DFT results

1. clean Si(111)-2×2 with adatoms, reaction Ga(CH3)3(g) → Ga(CH3)2* + CH3* (dissociative adsorption; Ga(CH3)2 goes to the Si rest atom and CH3 to the Si adatom) at an adatom and the nearest rest atom (bare Si and bare Si), 1.54 nm² cell: r2SCAN+rVV10 (remark: not checked against measurements) E_ads before reaction (negative = bound) -1.06 eV, ΔE_rxn (separated reactants → product) -2.57 eV
2. hydroxylated (101) face of α-cristobalite (SiO2) bearing 4.9 Q³ silanols per nm², etch step (*O)SiF3 + CH3F(g) → *OCH3 + SiF4(g) (CH3F breaking the last Si-O back bond; once the site has reacted with 2 HF), computational cell spanning 1.63 nm² in the surface plane: r2SCAN+rVV10 (remark: not checked against measurements) E_ads of the reactant (negative if bound) -0.41 eV, energy of reaction for infinitely separated reactants and products -0.19 eV, energy of reaction from infinitely separated reactants to surface-bound products prior to desorption -0.30 eV, desorption energy of the gas-phase product 0.11 eV